Calculated properties

With r²SCAN, we obtain for V2WCrN2 (P4mm) a density of states within about 0.2 eV of the Fermi energy of 0.461 states/eV per atom.